Simulation summary

beta-ThSi2 by anisotropic Eliashberg theory in r2SCAN => Tc (anisotropic Eliashberg, r2SCAN) 0.7 K; vs experimental value: superconducting temperature = 2.41 K (β, C32)
tetragonal Sc4PbCBi (I4mm, no. 107) by anisotropic Eliashberg theory in r2SCAN => Tc (anisotropic Eliashberg, r2SCAN) 0.0 K
LiSn4Se8 (F-43m) by anisotropic Eliashberg theory in r2SCAN => Tc (anisotropic Eliashberg, r2SCAN) 0.6 K
Ti6In2H (P-3m1) by anisotropic Eliashberg theory in r2SCAN => Tc (anisotropic Eliashberg, r2SCAN) 3.2 K